bare Pt(111), Cl atom (bonded to Mo, and to Pt of the surface; Cl-Mo 2.73 Å, Cl-surface Pt 2.34 Å) of intact adsorbed MoO2Cl2, coverage 0.94 per nm² by PBEsol ΔSCF on r2SCAN+rVV10 geometries (remark: its lab check passed, but had no case like this; partly dissociated, with a bond stretched by over 18%) => Cl 2p3/2 BE (vs. E$_F$, one-point calibration to experiment) 197.56 eV
bare (010) β-Ga$_2$O$_3$, Cl atom (bonded to Hf, and to Ga of the surface) of intact adsorbed HfCl4, adsorption density 0.73 nm⁻² by r2SCAN ΔSCF on r2SCAN+rVV10 geometries (remark: its lab check passed, but had no case like this; the surface is metastable, as it has a lower form; at best metastable, as a reacted form is lower; a bond of the surface opens) => E$_B$(Cl 2p3/2) (adsorbate-free surface E$_{vac}$ = 0, calibrated to one experimental line) 205.29 eV
Ir(111), with a quarter layer of O in fcc hollows (2×2), Cl atom (bonded to 3 Ir of the surface) of reacted MoOCl4 (split into Cl3MoO (on Ir and O) and Cl (on Ir)), coverage 0.98 per nm² by PBEsol ΔSCF on r2SCAN+rVV10 geometries (remark: its lab check passed, but had no case like this; other products may be lower) => Cl 2p3/2 BE (vs. E$_F$, one-point calibration to experiment) 198.67 eV
bare W(110) slab, Cl atom (bonded to Al, and to W of the surface; one of 2 alike) of intact adsorbed AlCl3, adsorption density 0.88 nm⁻² by PBEsol ΔSCF on r2SCAN+rVV10 geometries (remark: its lab check passed, but had no case like this; at best metastable, as a reacted form is lower) => Cl 2p3/2 BE (vs. E$_F$, one-point calibration to experiment) 199.03 eV